monoclinic Sn6Se2Te3S (C2)
functional: DFT-LDA
remark: doubtful: it includes the strain energy of another functional's geometry
alloy formation enthalpy from the Immm parent compounds Sn3SeTe2 and Sn3SeS2: 23.05 meV/atom